Calculated properties

4H-silicon carbide (P6₃mc), defect pair of a substitutional B impurity at the C site and a substitutional B impurity at the Si site, polytype 4H, total charge Q = 0, local symmetry Cs by DFT (r2SCAN) → mean B–C bond length (3 bonds, defect B atom nearest to C) 1.642 Å, mean B–Si bond length (3 bonds, defect B atom nearest to Si) 1.922 Å, net μ_spin 0 μB